DFT results

Q: What does RPBE//rev-vdW-DF2 give for CH2CHCHC* → CHCHCHC* + H* on the Al-terminated θ-CuAl2(001) surface?
A: The activation barrier from the adsorbed reactant is 1.39 eV.